formula	case	method	remark	static electronic polarizability (αxx + αyy + αzz)/3 [Å3]
gaseous MnH2	name: manganese dihydride	ωB97M-V without VV10//ωB97X-D3(BJ)	not checked against measurements	5.54
gaseous BCl2(O2CH)	name: dichloro(formato)borane	ωB97M-V without VV10//ωB97X-D3(BJ)	not checked against measurements	8.88
gaseous IrCp(chd)	name: (1,3-cyclohexadiene)(cyclopentadienyl)iridium	ωB97M-V without VV10//ωB97X-D3(BJ)	not checked against measurements	22.4
gaseous B(SiMe3)Cl2	name: dichloro(trimethylsilyl)borane	ωB97M-V without VV10//ωB97X-D3(BJ)	not checked against measurements	15.8
gaseous CBr	name: bromomethylidyne radical	ωB97M-V without VV10//ωB97X-D3(BJ)	not checked against measurements	5.06
gaseous RhMeF	name: fluoro(methyl)rhodium	ωB97M-V without VV10//ωB97X-D3(BJ)	not checked against measurements	7.25
gaseous IrCl4	name: iridium tetrachloride	ωB97M-V without VV10//ωB97X-D3(BJ)	not checked against measurements	16.8
gaseous YMe2	name: dimethylyttrium	ωB97M-V without VV10//ωB97X-D3(BJ)	not checked against measurements	20.3
gaseous AlH2(NH2)	name: amidodihydridoaluminium	ωB97M-V without VV10//ωB97X-D3(BJ)	not checked against measurements	5.87
gaseous Si(NH2)(NMe2)3	name: aminotris(dimethylamino)silane	ωB97M-V without VV10//ωB97X-D3(BJ)	not checked against measurements	20.0
gaseous IrS3	name: iridium trisulfide	ωB97M-V without VV10//ωB97X-D3(BJ)	not checked against measurements; spin-contaminated	16.2
gaseous Ga(allyl)3	name: tris(allyl)gallium	ωB97M-V without VV10//ωB97X-D3(BJ)	not checked against measurements	21.6